First-principles data

1. a free-standing (111) film of 5 cation layers cut from monoclinic (P21/c) ZrO2, with 4 × (O replaced by 2 F) on each face per 49 Å² cell: r²SCAN+rVV10 (remark: not checked against measurements) surface stress along the 7.33 Å cell edge (tensile positive) -0.09 N/m, surface stress f_⊥ (perpendicular to the 7.33 Å cell edge, positive for tension) 1.67 N/m, absolute value of the shear surface stress τ_xy with x parallel to the 7.33 Å lattice vector 0.83 N/m